Simulation summary

Q: What does r2SCAN+SOC give for In2AsAl2P5 (space group I-4m2)?
A: The enthalpy of formation is -0.3 eV atom⁻¹.

Task: estimate the GGA-PBEsol result for AlAgSiO₄ (space group No. 82).
Answer: volume 14 Å3/atom